unsupported 6-cation-layer (010) slab cleaved from ferroelectric o-HfO₂ (Pca21), polar axis [001], HF-covered surfaces (1 HF/26 Å² each) | HSE06 on r2SCAN+rVV10 geometries (remark: this method missed its lab check; sensitive to the arrangement of H; the k-mesh can miss a band edge) | bulk-referenced ionization potential (average of the two surfaces): 9.11 eV
a free-standing (0001) film of 8 cation layers cut from α (corundum, R-3c) Al2O3, indexed on a 4.8 × 4.8 × 13.0 Å cell, in-plane lattice relaxed, with areas as cut, bare | one-shot HSE06 on r2SCAN+rVV10 orbitals and geometries (remark: this method missed its lab check; the k-mesh can miss a band edge) | bulk-referenced ionization potential (average of the two surfaces): 7.79 eV